crystal & system & method & remark & isotropic ¹⁹⁵Pt hyperfine coupling constant A$_{iso}$ [MHz] \\
\hline
4H-silicon carbide & substitutional Pt on the Si site, 4H polytype, charge 0, spin 1, on the hexagonal site of Si, about Cs symmetry, nucleus: Pt with 4 C at 2.03 to 2.09 Å, part of the defect and with the most spin & r2SCAN on HSE06 geometries & transition-metal guests' couplings missed their lab check; the ground state is unsure; much of the isotropic part may be the PAW potential's error; the orbital term is left out, and may be large; in a test radical the isotropic part was over 25% off the all-electron value & -463 \\
AlN (aluminum nitride) & substitutional Pt on the Al site, charge 0, spin 3/2, about C3v symmetry, nucleus: Pt with 4 N at 2.09 to 2.10 Å, part of the defect and with the most spin & HSE & transition-metal guests' couplings missed their lab check; much of the isotropic part may be the PAW potential's error; the orbital term is left out, and may be large & -941 \\
GaAs (gallium arsenide) & substitutional Pt on the Ga site, charge -2, spin 1/2, about Cs symmetry, nucleus: Pt with 4 As at 2.41 to 2.42 Å, part of the defect and with the most spin & DD-PBE0 on HSE06 geometries & transition-metal guests' couplings missed their lab check; much of the isotropic part may be the PAW potential's error; the orbital term is left out, and may be large & -88.5 \\